* an isolated pair of neutral Ca and Xe atoms, lowest electronic state found, the interaction energy over the bare nuclei's repulsion: scalar-relativistic r2SCAN (remark: not checked against measurements) screening function Φ(R = 1.2 Å) 0.00739, screening function Φ(R = 1.3 Å) 0.00574, screening function Φ(R = 1.4 Å) 0.00451, screening function Φ(R = 1.5 Å) 0.00355, screening function Φ(R = 1.6 Å) 0.00275, screening function Φ(R = 1.8 Å) 0.00165
* an isolated pair of neutral Tc and Au atoms, lowest electronic state found, the interaction energy over the bare nuclei's repulsion: scalar-relativistic r2SCAN (remark: not checked against measurements; r2SCAN's free Tc atom has a configuration that isn't the lowest in CCSD(T)) screening function Φ(R = 1.8 Å) 0.000190, screening function Φ(R = 2 Å) 3.71e-06, screening function Φ(R = 2.2 Å) -9.21e-05
* free pair of neutral neon and strontium atoms, lowest electronic state found, interaction energy divided by the bare nuclear Coulomb repulsion: scalar-relativistic r2SCAN (remark: not checked against measurements) screening function Φ(R = 0.2 Å) 0.267, screening function Φ(R = 0.25 Å) 0.211, screening function Φ(R = 0.3 Å) 0.166, screening function Φ(R = 0.35 Å) 0.132, screening function Φ(R = 0.4 Å) 0.106, screening function Φ(R = 0.45 Å) 0.0877
* free pair of neutral vanadium and technetium atoms, lowest electronic state found, interaction energy divided by the bare nuclear Coulomb repulsion: scalar-relativistic r2SCAN (remark: not checked against measurements; r2SCAN's free V atom has a configuration that isn't the lowest in CCSD(T); r2SCAN's free Tc atom has a configuration that isn't the lowest in CCSD(T)) screening function Φ(R = 0.9 Å) 0.0104, screening function Φ(R = 1 Å) 0.00656, screening function Φ(R = 1.1 Å) 0.00406, screening function Φ(R = 1.2 Å) 0.00235, screening function Φ(R = 1.3 Å) 0.00120, screening function Φ(R = 1.4 Å) 0.000444
* free pair of neutral platinum and lead atoms, lowest electronic state found, interaction energy divided by the bare nuclear Coulomb repulsion: scalar-relativistic r2SCAN (remark: not checked against measurements) screening function Φ(R = 1 Å) 0.00420, screening function Φ(R = 1.1 Å) 0.00296
* free pair of neutral antimony and xenon atoms, lowest electronic state found, interaction energy divided by the bare nuclear Coulomb repulsion: scalar-relativistic r2SCAN (remark: not checked against measurements) screening function Φ(R = 2.4 Å) 0.000167, screening function Φ(R = 2.6 Å) 0.000119, screening function Φ(R = 2.8 Å) 9.14e-05, screening function Φ(R = 3 Å) 5.47e-05, screening function Φ(R = 3.25 Å) 2.77e-05, screening function Φ(R = 3.5 Å) 1.31e-05
* an isolated pair of neutral P and Rh atoms, lowest electronic state found, the interaction energy over the bare nuclei's repulsion: scalar-relativistic r2SCAN (remark: not checked against measurements) screening function Φ(R = 1.8 Å) -0.000466, screening function Φ(R = 2 Å) -0.000643
* free pair of neutral lithium and calcium atoms, lowest electronic state found, interaction energy divided by the bare nuclear Coulomb repulsion: scalar-relativistic r2SCAN (remark: not checked against measurements) screening function Φ(R = 0.7 Å) 0.0644, screening function Φ(R = 0.8 Å) 0.0506, screening function Φ(R = 0.9 Å) 0.0389, screening function Φ(R = 1 Å) 0.0294, screening function Φ(R = 1.1 Å) 0.0221, screening function Φ(R = 1.2 Å) 0.0166